Computed values

Crystal; Space group; Theory; Result
SrCo2O3; Cmmm; DFT (r2SCAN); volume per atom 13.0 Å3/atom
BaTiMnP2O; Pmmm; BEEF-vdW; calculated E_gap 0.00 eV